DFT results

Crystal	Symmetry	Case	Method	Remark	Result
LaCuSb	P63/mmc	-	PET-MAD-S 1.6 (machine-learned potential)	-	shear modulus (Hill average) 31.92 GPa; Young's modulus (Hill average) 82.16 GPa; elastic constant C11 102.6 GPa; elastic constant C12 34.78 GPa; elastic constant C13 54.89 GPa; elastic constant C33 84.73 GPa
Ba3Au2P4	C2/m	-	PET-OMat-S (machine-learned potential)	without LO-TO splitting	top optical phonon 379 cm⁻¹
tetragonal Ag₂F₈Sr	I422, tetragonal	-	vdW-DF-cx	without LO-TO splitting	top optical phonon 549 cm⁻¹
monoclinic Al₂In₃PSb₄	C2, monoclinic	+3% biaxial strain in the (001) plane	r²SCAN	-	mean electron mass 0.05 electron masses